TaV4W5 (P4/mmm) | r2SCAN | calculated band gap 0.00 eV
Nb3MoN4 (P-6m2), +1% biaxial strain in the (0001) plane | r2SCAN | density of states within about 0.2 eV of the Fermi level 0.282 states/eV per atom | energy relative to the unstrained cell 4.935 meV/atom | mean in-plane stress, positive in tension 7.112 GPa
zinc pyrophosphate (P21/c) | ωB97X | calculated smallest direct gap 11.69 eV
HfCuSi2 (P4/nmm) | SevenNet-l3i5 (machine-learned potential) | elastic constant C44 82.04 GPa | Poisson's ratio (Hill average) 0.297 | longitudinal speed of sound in a polycrystal 5.376 km/s | transverse speed of sound in a polycrystal 2.891 km/s | elastic Debye temperature 387.4 K
Mg2Sc2S3Te2 (P-3m1), on the lattice of Mg2Al2S3Te2 | BEEF-vdW | calculated smallest direct gap 1.767 eV
TaNb4TiC3 (Cm) | SevenNet-0 (machine-learned potential) | bulk modulus 203 GPa
ordered PbCd2Se1.5Te1.5 (Cm), at 4.5 GPa | HSE06 | mean electron effective mass 0.31 m_e
BaMg2Si2O7 (C2/c), -1% uniaxial strain along [100] | PBEsol | static dielectric constant 9.9
PtGe3Ni2Si3 (Amm2), at 12 GPa | SevenNet-0 (machine-learned potential) | volume 14.3 Å³/atom
Ag3In5 (Pmmm) | PET-MAD-S 1.6 (machine-learned potential) | formation energy 0.01 eV/atom
NbAu5 (Cmmm), +1% biaxial strain in the (001) plane | MS0 | density of states within about 0.2 eV of the Fermi level 0.746 states/eV per atom | energy relative to the unstrained cell 1.008 meV/atom | mean in-plane stress, positive in tension 1.069 GPa
BaSr2Ti3O9 (P-3m1) | PBEsol | formation energy -3.27 eV/atom